First-principles data

[DFT (PBEsol)] monoclinic (P21/c) HfO2 with Se on 6.25% of the anion sites, supercell of Hf32O60Se4, σij = 0 for all components (remark: not checked against measurements): energy relative to the polar o-phase (Pca2_1) = -57.7 meV per formula unit
[DFT (r2SCAN)] added Ir atom in a-W4N, atom relaxed after insertion at the largest voids, unweighted mean over sites (remark: a learned potential made the glass): net atomic charge of Ir from Bader analysis, saddle point of the easiest hop = -1.13 e, VB(Ir) at the TS of the lowest-Ea hop = 18.9 Å3, magnetic moment of Ir at the saddle point of the lowest-barrier hop = 0.0 Bohr magnetons, closest-atom distance from Ir at the transition state of the lowest-barrier diffusion hop = 2.31 Å
[PBE0-D3(BJ)//ωB97X-D3(BJ)] gas-phase ion-pair formation e⁻ + Zn(OtBu)2 → Zn(OtBu)⁻ + OtBu⁺ (rearranged) + e⁻ (remark: not checked against measurements): thermochemical threshold at 0 K = 7.82 eV
[ωB97M-V//ωB97X-D3(BJ)] homogeneous gas reaction in which CuI oxidatively adds H2 to afford CuH2I: Eckart tunneling enhancement factor at 100 °C for the highest TS of the reaction on the triplet surface = 3.3, Eckart tunneling enhancement factor at 200 °C for the highest TS of the reaction on the triplet surface = 2, Eckart tunneling enhancement factor at 300 °C for the highest TS of the reaction on the triplet surface = 1.6, Eckart tunneling enhancement factor at 400 °C for the highest TS of the reaction on the triplet surface = 1.4